First-principles data

InAuK₂I₆ in P4/mmm, no. 123 (at 6 GPa) was studied in DFT (PBE) (remark: doubtful), where its density of states N(E) averaged over approximately E_F ± 0.2 eV equals 0.099 states/eV per atom.